First-principles data

## gaseous W(CO)4(N2), name: tetracarbonyl(dinitrogen)tungsten
binary-encounter-Bethe (BEB) theory on Hartree-Fock orbitals with an ωB97M-V threshold results
remark: not checked against measurements; its ionization threshold is unsure; Hartree-Fock's electronic state may differ from DFT's
σ_ion (total, electron impact, 50 eV): 16.7 Å²
σ_ion (total, electron impact, 70 eV): 18.4 Å²
σ_ion (total, electron impact, 100 eV): 18.5 Å²
σ_ion (total, electron impact, 200 eV): 15.6 Å²
σ_ion (total, electron impact, 500 eV): 9.59 Å²
σ_ion (total, electron impact, 1000 eV): 5.94 Å²

## gaseous AlH2, name: aluminium dihydride
binary-encounter-Bethe (BEB) theory on Hartree-Fock orbitals with an ωB97M-V threshold results
remark: not checked against measurements
σ_ion (total, electron impact, 50 eV): 4.86 Å²
σ_ion (total, electron impact, 70 eV): 4.62 Å²
σ_ion (total, electron impact, 100 eV): 4.10 Å²
σ_ion (total, electron impact, 200 eV): 2.86 Å²
σ_ion (total, electron impact, 500 eV): 1.52 Å²
σ_ion (total, electron impact, 1000 eV): 0.888 Å²

## gaseous TaCl3Br, name: bromotrichlorotantalum
binary-encounter-Bethe (BEB) theory on Hartree-Fock orbitals with an ωB97M-V threshold results
remark: not checked against measurements; Hartree-Fock's electronic state may differ from DFT's
σ_ion (total, electron impact, 50 eV): 15.7 Å²
σ_ion (total, electron impact, 70 eV): 16.5 Å²
σ_ion (total, electron impact, 100 eV): 15.8 Å²
σ_ion (total, electron impact, 200 eV): 12.3 Å²
σ_ion (total, electron impact, 500 eV): 7.08 Å²
σ_ion (total, electron impact, 1000 eV): 4.25 Å²

## gaseous Rh(EtCp)(CO), name: carbonyl(ethylcyclopentadienyl)rhodium
binary-encounter-Bethe (BEB) theory on Hartree-Fock orbitals with an ωB97M-V threshold results
remark: not checked against measurements; Hartree-Fock's electronic state may differ from DFT's; a ground state's spin is unsure
σ_ion (total, electron impact, 50 eV): 22.3 Å²
σ_ion (total, electron impact, 70 eV): 23.9 Å²
σ_ion (total, electron impact, 100 eV): 23.6 Å²
σ_ion (total, electron impact, 200 eV): 19.1 Å²
σ_ion (total, electron impact, 500 eV): 11.5 Å²
σ_ion (total, electron impact, 1000 eV): 7.00 Å²

## gaseous IrCp(CO)(SMe2), name: carbonyl(cyclopentadienyl)(dimethyl sulfide)iridium
binary-encounter-Bethe (BEB) theory on Hartree-Fock orbitals with an ωB97M-V threshold results
remark: not checked against measurements; Hartree-Fock's electronic state may differ from DFT's
σ_ion (total, electron impact, 50 eV): 27.4 Å²
σ_ion (total, electron impact, 70 eV): 29.0 Å²
σ_ion (total, electron impact, 100 eV): 28.3 Å²
σ_ion (total, electron impact, 200 eV): 22.5 Å²
σ_ion (total, electron impact, 500 eV): 13.3 Å²
σ_ion (total, electron impact, 1000 eV): 8.07 Å²

## gaseous Ir(Me-amd)(cod), name: (1,5-cyclooctadiene)(N,N'-dimethylacetamidinato)iridium
binary-encounter-Bethe (BEB) theory on Hartree-Fock orbitals with an ωB97M-V threshold results
remark: not checked against measurements; Hartree-Fock's electronic state may differ from DFT's
σ_ion (total, electron impact, 50 eV): 38.2 Å²
σ_ion (total, electron impact, 70 eV): 40.5 Å²
σ_ion (total, electron impact, 100 eV): 39.5 Å²
σ_ion (total, electron impact, 200 eV): 31.4 Å²
σ_ion (total, electron impact, 500 eV): 18.5 Å²
σ_ion (total, electron impact, 1000 eV): 11.2 Å²

## gaseous Ge(dmamp), name: (1-dimethylamino-2-methyl-2-propoxo)germanium
binary-encounter-Bethe (BEB) theory on Hartree-Fock orbitals with an ωB97M-V threshold results
remark: not checked against measurements
σ_ion (total, electron impact, 50 eV): 21.5 Å²
σ_ion (total, electron impact, 70 eV): 22.7 Å²
σ_ion (total, electron impact, 100 eV): 22.0 Å²
σ_ion (total, electron impact, 200 eV): 17.4 Å²
σ_ion (total, electron impact, 500 eV): 10.2 Å²
σ_ion (total, electron impact, 1000 eV): 6.18 Å²

## gaseous Sb(OH)2, name: dihydroxoantimony
binary-encounter-Bethe (BEB) theory on Hartree-Fock orbitals with an ωB97M-V threshold results
remark: not checked against measurements
σ_ion (total, electron impact, 50 eV): 7.09 Å²
σ_ion (total, electron impact, 70 eV): 7.53 Å²
σ_ion (total, electron impact, 100 eV): 7.39 Å²
σ_ion (total, electron impact, 200 eV): 5.97 Å²
σ_ion (total, electron impact, 500 eV): 3.56 Å²
σ_ion (total, electron impact, 1000 eV): 2.18 Å²

## gaseous BCl(OiPr), name: chloro(isopropoxo)boron
binary-encounter-Bethe (BEB) theory on Hartree-Fock orbitals with an ωB97M-V threshold results
remark: not checked against measurements
σ_ion (total, electron impact, 50 eV): 12.7 Å²
σ_ion (total, electron impact, 70 eV): 13.6 Å²
σ_ion (total, electron impact, 100 eV): 13.4 Å²
σ_ion (total, electron impact, 200 eV): 10.8 Å²
σ_ion (total, electron impact, 500 eV): 6.36 Å²
σ_ion (total, electron impact, 1000 eV): 3.87 Å²

## gaseous InMe(nPr), name: methyl(propyl)indium
binary-encounter-Bethe (BEB) theory on Hartree-Fock orbitals with an ωB97M-V threshold results
remark: not checked against measurements
σ_ion (total, electron impact, 50 eV): 15.0 Å²
σ_ion (total, electron impact, 70 eV): 15.8 Å²
σ_ion (total, electron impact, 100 eV): 15.3 Å²
σ_ion (total, electron impact, 200 eV): 12.1 Å²
σ_ion (total, electron impact, 500 eV): 7.20 Å²
σ_ion (total, electron impact, 1000 eV): 4.40 Å²

## gaseous LuMe, name: methyllutetium
binary-encounter-Bethe (BEB) theory on Hartree-Fock orbitals with an ωB97M-V threshold results
remark: not checked against measurements; Hartree-Fock's electronic state may differ from DFT's
σ_ion (total, electron impact, 50 eV): 8.47 Å²
σ_ion (total, electron impact, 70 eV): 8.46 Å²
σ_ion (total, electron impact, 100 eV): 7.97 Å²
σ_ion (total, electron impact, 200 eV): 6.28 Å²
σ_ion (total, electron impact, 500 eV): 3.93 Å²
σ_ion (total, electron impact, 1000 eV): 2.56 Å²

## gaseous CH2SH, name: sulfanylmethyl radical
binary-encounter-Bethe (BEB) theory on Hartree-Fock orbitals with an ωB97M-V threshold results
remark: not checked against measurements
σ_ion (total, electron impact, 50 eV): 6.59 Å²
σ_ion (total, electron impact, 70 eV): 6.78 Å²
σ_ion (total, electron impact, 100 eV): 6.42 Å²
σ_ion (total, electron impact, 200 eV): 4.89 Å²
σ_ion (total, electron impact, 500 eV): 2.77 Å²
σ_ion (total, electron impact, 1000 eV): 1.66 Å²

## gaseous InMe2(NEtMe), name: (ethylmethylamido)dimethylindium
binary-encounter-Bethe (BEB) theory on Hartree-Fock orbitals with an ωB97M-V threshold results
remark: not checked against measurements
σ_ion (total, electron impact, 50 eV): 19.6 Å²
σ_ion (total, electron impact, 70 eV): 20.8 Å²
σ_ion (total, electron impact, 100 eV): 20.3 Å²
σ_ion (total, electron impact, 200 eV): 16.3 Å²
σ_ion (total, electron impact, 500 eV): 9.70 Å²
σ_ion (total, electron impact, 1000 eV): 5.92 Å²

## gaseous TaF3(NH2), name: amidotrifluorotantalum
binary-encounter-Bethe (BEB) theory on Hartree-Fock orbitals with an ωB97M-V threshold results
remark: not checked against measurements; Hartree-Fock's electronic state may differ from DFT's
σ_ion (total, electron impact, 50 eV): 7.35 Å²
σ_ion (total, electron impact, 70 eV): 8.47 Å²
σ_ion (total, electron impact, 100 eV): 8.91 Å²
σ_ion (total, electron impact, 200 eV): 7.95 Å²
σ_ion (total, electron impact, 500 eV): 5.14 Å²
σ_ion (total, electron impact, 1000 eV): 3.24 Å²

## gaseous Mo(EtCp)2H2, name: bis(ethylcyclopentadienyl)dihydridomolybdenum
binary-encounter-Bethe (BEB) theory on Hartree-Fock orbitals with an ωB97M-V threshold results
remark: not checked against measurements; Hartree-Fock's electronic state may differ from DFT's
σ_ion (total, electron impact, 50 eV): 37.0 Å²
σ_ion (total, electron impact, 70 eV): 38.9 Å²
σ_ion (total, electron impact, 100 eV): 37.7 Å²
σ_ion (total, electron impact, 200 eV): 29.7 Å²
σ_ion (total, electron impact, 500 eV): 17.3 Å²
σ_ion (total, electron impact, 1000 eV): 10.5 Å²

## gaseous Mo(OH)2, name: dihydroxomolybdenum
binary-encounter-Bethe (BEB) theory on Hartree-Fock orbitals with an ωB97M-V threshold results
remark: not checked against measurements; Hartree-Fock's electronic state may differ from DFT's
σ_ion (total, electron impact, 50 eV): 7.83 Å²
σ_ion (total, electron impact, 70 eV): 8.46 Å²
σ_ion (total, electron impact, 100 eV): 8.47 Å²
σ_ion (total, electron impact, 200 eV): 7.08 Å²
σ_ion (total, electron impact, 500 eV): 4.35 Å²
σ_ion (total, electron impact, 1000 eV): 2.69 Å²